Computed values

## clean (111) surface of copper in comparison with amorphous SiO₂ bearing 4.1 OH per square nanometer, initial uptake of dichlorobis(cyclopentadienyl)hafnium after the inhibitor butanethiol (100 Pa; a layer with a one-molecule gap in each cell wherever it stays), partial pressure of the precursor: 10 Pa
transition-state theory on r2SCAN+rVV10 (no better than guessing on published processes) results
remark: this method missed its lab check on sticking probabilities; first steps on ideal surfaces, not a film's selectivity; one patch of a glass that a learned potential made; the limits are for a further step that takes 1 s or no time; the reference surface relaxed to a lower form; the slab has a lower form; this approach missed its lab check on selectivity; uptake on Cu(111) is rough; uptake on SiO2 may be too low
lower bound on the orders of magnitude by which uptake is faster on Cu(111) than on SiO₂ at 150 °C: -31.1
lower bound on the orders of magnitude by which uptake is faster on Cu(111) than on SiO₂ at 250 °C: -25.5
orders of magnitude by which uptake on Cu(111) is faster than on SiO₂ at 150 °C, upper limit: -26.1
orders of magnitude by which uptake on Cu(111) is faster than on SiO₂ at 250 °C, upper limit: -20.7